Simulation summary

At the DFT (PBEsol) level, Ca2MoN3 in P-1, No. 2 shows an atomic volume of 15 A^3/atom.
According to r2SCAN meta-GGA, the (11-20) surface of AuSn2Sb in R-3m (6.3 Å film) has a vacuum work function of 4.3 eV.
According to r2SCAN meta-GGA, the (010) MnSnSb2O8 surface in Cmmm, No. 65 (3.4 Å slab) (remark: not the ground state) has a vacuum work function of 5.8 eV.
At the r2SCAN meta-GGA level, the (110) Ca2ScPd3 surface in P4/mmm, No. 123 (9.5 Å slab) shows an average nearest-neighbor distance ⟨dNN⟩ of 2.781 Å, a slab thickness between the outermost nuclei of 7.767 Å and a shortest interatomic contact of 2.648 Å.
According to r²SCAN+D3(BJ), Ti incorporated on the Nb sublattice (site 1 of 2) in HfNb3C4 in Cmmm, No. 65 (on 1 of 12 sublattice sites) has a substitutional energy of -0.8 eV.
According to DFT-LDA, the (010) YIrSi surface in Pnma, No. 62 (4.2 Å slab) (remark: doubtful: it includes the strain energy of another functional's geometry) has a surface energy σ of 2.0 J/m^2.
At the OFR2 level, TaCo2Al5 in P2/m, No. 10 shows a D(E) averaged from about 0.4 eV below to about 0.4 eV above EF of 0.588 states/eV per atom.
According to r2SCAN meta-GGA, Sc incorporated on the Zr sublattice (site 2 of 4) in Zr4V3N7 in R3m, No. 160 (dopant: Sc, 8.33%) (remark: doubtful: the cells may differ in a second way, such as a distortion that only some of them made, so their differences needn't come from the stated change) has a D(E) averaged from about 0.4 eV below to about 0.4 eV above EF of 0.520 states/eV per atom.
According to r²SCAN+rVV10, a neutral Cs vacancy in Cs2CuMnCl6 in I4/mmm (30-atom cell) has a total spin magnetic moment of the cell of 11 Bohr magnetons and a maximum spin magnetic moment on a single atom of 4.006 Bohr magnetons.
At the SevenNet-0+D3(BJ) (machine-learned potential) level, K2SrZn2Se4 in C2/m shows an enthalpy of formation of -1.2 eV atom⁻¹.
At the r2SCAN meta-GGA level, AlSiCN in P3m1, No. 156 shows a stiffness matrix element C44 of 127.9 GPa, a Poisson's ratio from the Hill-averaged bulk and shear moduli of 0.207, an aggregate compressional wave velocity VP of 11.50 km s⁻¹, a vt (polycrystal) of 6.989 km s⁻¹ and a ΘD (elastic) of 1054 K.
According to HSE06 hybrid DFT, the (100) Sr2PtZn surface in P2_1/m, No. 11 (17.3 Å slab) (remark: doubtful: it includes the strain energy of another functional's geometry) has a surface energy σ of 0.5 J/m^2.
At the HSEsol level, Fe substituting for Mn in a sheet of MnS2 (8.33% Fe) shows a maximum spin magnetic moment on a single atom of 3.458 Bohr magnetons.
According to r2SCAN meta-GGA, Mo incorporated on the Ga sublattice in α-AgGaO2 (on 1 of 7 sublattice sites) (remark: doubtful: two programs disagree under PBEsol) has a maximum spin magnetic moment on a single atom of 2.402 Bohr magnetons.
According to r2SCAN meta-GGA, a freestanding sheet of Cu2CrSe4 in I-42m, No. 121 (layer count 2) has a computed electronic band gap of 0.3 eV.
At the DD-RSH-CAM level, Ag incorporated on the Ge sublattice in β-Ge3N4 in P6_3/m, No. 176 (dopant: Ag, 8.33%) (remark: doubtful) shows a computed largest gap near EF of 2.294 eV.
At the PET-MAD-S 1.6 (machine-learned potential) level, Se incorporated on the As sublattice in Cu3AsS4 in I-42m, No. 121 (on 1 of 4 sublattice sites) shows a substitutional energy of 1.5 eV.
At the DFT (PBEsol) level, the (010) surface of Ru3Co2Cu in Amm2 (7.9 Å film) shows a D(E) averaged from about 0.2 eV below to about 0.2 eV above EF of 1.340 states/eV per atom, a spin polarization near EF of 0.45 % and a maximum spin magnetic moment on a single atom of 1.673 Bohr magnetons.
At the r2SCAN meta-GGA level, Zr incorporated on the Ti sublattice (site 5 of 5) in HfTi5C2N4 in Pmm2, No. 25 (on 1 of 20 sublattice sites) shows a substitutional energy of 0.2 eV.
At the DFT (PBEsol) level, Ru6Co6CuNi3 in Fmm2, No. 42 shows a magnetic moment per atom of 0.6 μB per atom.
According to DFT (PBEsol), the (110) V4CrCo surface in P4/mmm, No. 123 (4.1 Å slab) has a vacuum work function of 4.6 eV.
At the HSE06 hybrid DFT level, the (11-20) surface of Ag6Cu in R-3 (7.5 Å film) (remark: doubtful) shows a D(E) averaged from about 0.2 eV below to about 0.2 eV above EF of 0.218 states/eV per atom.
According to MACE-MPA-0 (machine-learned potential), Sr2IrCdIn in Cm, No. 8 has an enthalpy of formation of -0.3 eV atom⁻¹.
According to M08-HX, vanadium incorporated on the Si sublattice (site 2 of 2) in coesite (SiO2) in C2/c, No. 15 (on 1 of 8 sublattice sites) has a computed largest gap near EF of 7.559 eV, a computed energy gap between occupied and unoccupied states of 7.559 eV, a total spin magnetic moment of the cell of 1 Bohr magnetons and a maximum spin magnetic moment on a single atom of 0.942 Bohr magnetons. When undoped SiO2 (phase not stated) is measured, the band gap is 9.0 eV (indirect).